[r2SCAN+rVV10] BaAs2 (Pc, #7): electron mass (at 8° from c) = 0.54 m_e, electron mass (along b) = 0.71 m_e, electron mass (at 8° from the normal to the bc plane) = 1.3 m_e